Computed values

When a surface O atom (bonded to 3 Hf, and to Hf of the adsorbate; 1.0 Å below the adsorbate-free surface's top heavy atom) beside the adsorbed product of the step O-H* + O-Hf(OtBu)3* → (O)2Hf(OtBu)2* + tBuOH (earlier: Hf(OtBu)4 binds at O-H and loses OtBu as tBuOH) on HfO2(-111) (monoclinic, hydroxylated, 2.3 terminal OH nm⁻² + 2.3 bridging OH nm⁻²) (0.76 nm⁻² coverage) is calculated with PBEsol ΔSCF on r2SCAN+rVV10 geometries (remark: its lab check passed, but had no case like this; the product may have lower forms), the core-level O 1s binding energy (from the vacuum level of the adsorbate-free surface, calibrated to one measured line) is 535.46 eV and the core-level O 1s binding-energy shift (relative to the substrate's own line) is 0.11 eV.
When a surface O atom (bonded to Al, and to W of the adsorbate; 1.4 Å above the adsorbate-free surface's top heavy atom) beside reacted WOCl4 (split into Cl2OW (on Al and O) and 2 × Cl (on Al)) on clean α-Al2O3(0001) surface (0.73 nm⁻² coverage) is calculated with r2SCAN ΔSCF on r2SCAN+rVV10 geometries (remark: its lab check passed, but had no case like this; other products may be lower; less sure, as electrons probably drifted into a level that the hole pulls down), the core-level O 1s binding energy (from the vacuum level of the adsorbate-free surface, calibrated to one measured line) is 536.46 eV, the core-level O 1s binding-energy shift (relative to the substrate's own line) is 1.13 eV and the final-state (screening) part of the O 1s shift (relative to the substrate's own line) is -0.78 eV.